Computed values

## SrFe2As2 (I4/mmm)
HSE06 results
smallest principal electron effective mass: 0.21 m0
me* (heaviest direction): 0.29 m0
electron density-of-states effective mass: 0.27 m0
effective conduction band density of states (300 K): 3.6e+18 cm^-3
effective mass (holes): 0.63 m0
hole effective mass along the lightest direction: 0.44 m0

## C₅H₆FN₃O₃ (P2₁/m)
r2SCAN+rVV10 results
energy separation between the two highest valence bands: 0.17 eV

## Ba2CaOsN4 (Pmmn)
r²SCAN results
mean atomic volume: 19.0 A^3/atom

## CsKVS₃ (C2/m)
r2SCAN with spin–orbit coupling results
energy separation of the spin-split valence bands: 0.00 meV
spin-splitting coefficient αVB: 0.00 eV Å
CB spin splitting: 0.00 meV
conduction-band spin-splitting coefficient α: 0.00 eV Å

## Ba₂YCu₂InO₇ (P4/mmm)
r²SCAN results
CBM effective mass: 0.96 m0

## K₃Ca₂H₇ (I4/mmm)
r2SCAN with spin–orbit coupling results
energy separation of the spin-split valence bands: 0.00 meV
spin-splitting coefficient αVB: 0.00 eV Å
CB spin splitting: 0.00 meV
conduction-band spin-splitting coefficient α: 0.00 eV Å

## GAB (R32)
r²SCAN results
abs(CQ) for Al: 1.12 MHz
highest zero-field quadrupole resonance frequency of the Al nuclei: 0.299 MHz

## Hf₂AlBi₃ (P-4m2)
r²SCAN results
EFG Vzz (Hf): 5.23 ×10²¹ V/m²
EFG asymmetry parameter η at the Hf site: 0.31
abs(CQ) for Hf: 426 MHz
highest zero-field quadrupole resonance frequency of the Hf nuclei: 90.4 MHz
EFG Vzz (Al): -3.79 ×10²¹ V/m²
EFG asymmetry parameter η at the Al site: 0.00